We ran HSE06 on Nb2IrCo in R-3m (remark: doubtful: the cell isn't fully relaxed) and found that its net spin moment is 0.09 μ_B/atom. We ran BEEF-vdW on Co3CuIn2 in P3m1 and found that its net spin moment is 0.72 μ_B/atom.